Q: What does r2SCAN+rVV10 give for HfPbO4 (I41/a, No. 88)?
A: The magnetic moment is 0.00 μB/atom.

Q: What does r2SCAN+rVV10 give for Ac3AlBaTe3 (Pm-3m, No. 221)?
A: The magnetic moment is 0.00 μB/atom.

Task: estimate the r2SCAN+rVV10 result for KScTe2 (R-3m).
Answer: magnetic moment 0.00 μB/atom

Q: What does r2SCAN give for InThPo (I4/mmm, No. 139)?
A: The magnetic moment is 0.00 μB/atom.

Q: What does r2SCAN give for Al2Sc2ZnO7 (R3m, No. 160)?
A: The magnetic moment is 0.00 μB/atom.

Task: estimate the r2SCAN+rVV10 result for CuBaN (C2/c, No. 15).
Answer: magnetic moment 0.00 μB/atom

Q: What does PBE give for AlMoB MAB phase (Cmcm, No. 63)?
A: The magnetic moment is 0.00 μB/atom.

Task: estimate the r2SCAN result for Pb3Pd5Rb (P4/mmm, No. 123).
Answer: magnetic moment 0.00 μB/atom

Task: estimate the r2SCAN+rVV10 result for NbIn2LiO6 (R3, No. 146).
Answer: magnetic moment 0.00 μB/atom

Task: estimate the r2SCAN+rVV10 result for ThN2H2 (P-3m1).
Answer: magnetic moment 0.00 μB/atom

Task: estimate the r2SCAN result for D022 Al3Hf (I4/mmm, No. 139).
Answer: magnetic moment 0.00 μB/atom

Q: What does r2SCAN give for CuPrSi (P63/mmc, No. 194) (remark: 4f moments left out)?
A: The magnetic moment is 0.00 μB/atom.
Experimentally, CuPrSi (AlB2 type, P6/mmm) has a saturation moment per atom of 0.673 μB.

Task: estimate the r2SCAN result for AlPd2Sr2 (Fdd2, No. 43).
Answer: magnetic moment 0.00 μB/atom

Q: What does r2SCAN give for LiScGeO4 (Pnma)?
A: The magnetic moment is 0.00 μB/atom.

Q: What does r2SCAN give for Ba4KB3N6 (Im-3m, No. 229)?
A: The magnetic moment is 0.00 μB/atom.

Task: estimate the r2SCAN+rVV10 result for AuPbSn (P63mc).
Answer: magnetic moment 0.00 μB/atom